r²SCAN+U+rVV10 run on SrMnI4 (C2/m) finished: magnitude of m_s(Mn) with SOC = 4.65 Bohr magnetons
r²SCAN+rVV10 run on rock-salt EuS, (110) facet, top layer EuS, then EuS finished: local magnetic moment of the topmost Eu atoms = 6.84 Bohr magnetons
hybrid DFT (HSE06) run on ZnGa2Se4 (P-42m), point defect Se_Zn finished: trap level E_t − E_v (+/2+) = 0.37 eV, trap depth E_c − E_t (+/2+) = 1.80 eV, trap level E_t − E_v (0/+) = 0.68 eV, trap depth E_c − E_t (0/+) = 1.50 eV, trap level E_t − E_v (−/0) = 1.78 eV, trap depth E_c − E_t (−/0) = 0.40 eV
DFT (r2SCAN) run on Gd3YO6 (R-3) finished: closest Y–O contact distance = 2.24 angstrom, closest Gd–O contact distance = 2.25 angstrom
DFT (r2SCAN) run on Fe3Pd4 (C2/m), (001) facet, top layer Pd, then Pd and Fe finished: vacuum work function = 4.38 eV
r²SCAN with HSE06 band edges run on thortveitite-type Sc2Si2O7, point defect Mg_Sc, in the growth environment that most promotes this defect (remark: further charges may be stable) finished: formation energy E_f of the defect with charge 0 for a Fermi level at the top of the valence band = 1.61 eV, formation energy E_f of the defect with charge -1 for a Fermi level at the top of the valence band = 3.15 eV
r²SCAN+rVV10 run on Pt0.15Mo0.85S2 (R3m), random solid solution finished: mean absolute spin magnetic moment within Mo atomic spheres = 0.10 Bohr magnetons
DFT (r2SCAN) run on ordered ferroelectric Hf0.5Zr0.5O2, migration of the magnesium interstitial, q = +2 (remark: this method missed its lab check) finished: migration barrier along [1 0 0] = 2.37 eV
r²SCAN+rVV10 with HSE06 band edges run on Ba2BiInS5 (Cmc21), point defect Bi_In (remark: further charges may be stable) finished: ZPL energy for electron capture by the +1 charge state = 1.96 eV, relaxation energy E_rel (electron capture, initial charge +1) = 0.31 eV, average vibrational quantum for electron capture by a centre of charge +1 = 31 meV, lower-bound estimate of the Huang–Rhys parameter S for electron trapping in charge state +1 = 9.9, classical electron capture barrier ΔE_b (initial charge +1) = 2.19 eV, luminescence peak if a centre of charge +1 captures an electron radiatively = 1.65 eV
PBE0 run on hafnon (HfSiO4), (Al_Si–B_Si) defect complex (remark: the host may rearrange around Al_Si–B_Si(+1); Al_Si–B_Si can rearrange into a lower defect) finished: pairing energy (energy released on pairing) for Al_Si^{0} + B_Si^{+} -> (Al_Si-B_Si)^{+} = 0.52 eV
r²SCAN with HSE06 band edges run on ordered Mg0.25Zn0.75O (Pmn21) finished: p-type Fermi-level pinning energy relative to the valence band maximum = 0.21 eV, n-type pinning energy below the conduction band minimum = -1.46 eV
r²SCAN with HSE06 band edges run on RbLiHfS3 (Cmcm), F on S's site, site 4c at 0 0.95 0.25, in the growth that favours it most (remark: further charges may be stable) finished: defect formation energy at mid-gap = -0.18 eV